DFT results

Zn<sub>2</sub>RbI<sub>5</sub> [C2, monoclinic] | DFT (r2SCAN) | average electron effective mass 0.38 m₀
Rb2TaNbO6 [Imm2] | AM05 | average electron effective mass 0.55 m₀
Be<sub>2</sub>BaNa<sub>2</sub>F<sub>8</sub> [R-3m, rhombohedral] | mBJ (remark: doubtful) | average electron effective mass 2.34 m₀
ordered Mg<sub>0.8</sub>Zn<sub>0.2</sub>S [R3m, rhombohedral], +0.75% uniaxial strain along [11-20] | DFT (PBEsol) | average electron effective mass 0.23 m₀
HfZnO<sub>3</sub> [R-3c, rhombohedral] | hybrid DFT (HSE06) | average electron effective mass 0.40 m₀
Sr3NiNb2O9 [P-3m1] | optB88-vdW (remark: doubtful) | average electron effective mass 0.99 m₀
C2H6Hg [P21/c] | rVV10 | average electron effective mass 0.79 m₀
C<sub>4</sub>H<sub>12</sub>Cl<sub>2</sub>CoN<sub>20</sub> [P4nc, tetragonal], at 4 GPa | vdW-DF (remark: doubtful) | average electron effective mass 3.41 m₀
n-butane (C<sub>4</sub>H<sub>10</sub>) | SCC-DFTB+LJ (tight binding) (remark: doubtful) | average electron effective mass 1.24 m₀
wolframite-type TaGaO<sub>4</sub>, +1% biaxial strain in the (001) plane | SG4 | average electron effective mass 0.90 m₀
C14H4S12 [P-1], -3% biaxial strain in the (001) plane, other dimensions held | rVV10 | average electron effective mass 2.21 m₀
HfAg<sub>3</sub>F<sub>7</sub> [Cm, monoclinic] | DFT (PBEsol) | average electron effective mass 0.66 m₀
C<sub>6</sub>H<sub>14</sub>O<sub>5</sub> [C2, monoclinic], at 1.5 GPa | HSE06+D3(BJ) | average electron effective mass 2.86 m₀
C<sub>4</sub>H<sub>12</sub>Br<sub>4</sub>FeAs [F-43m, cubic], +1.5% shear strain between [001] and [110] | rVV10 (remark: doubtful) | average electron effective mass 8.36 m₀
cubic double perovskite TaAlSr<sub>2</sub>O<sub>6</sub> | DFT (r2SCAN) | average electron effective mass 0.84 m₀
SnRhZrLi [F-43m, cubic] | DFT (PBEsol) | average electron effective mass 2.83 m₀